Task: estimate the r2SCAN on r2SCAN+rVV10 geometries result for a free-standing rutile (P42/mnm) SnO2(110) slab with 6 cation layers (2×1 cell, bare, 1 Ti_Sn per 43 Å² cell, dopants in the outermost cation layer) (remark: not checked against measurements).
Answer: solution energy (taking up rutile TiO2 and giving off rutile SnO2) -0.275 eV per Ti and change in vacuum-level offset upon doping (face nearer the dopants minus far face) -0.60 eV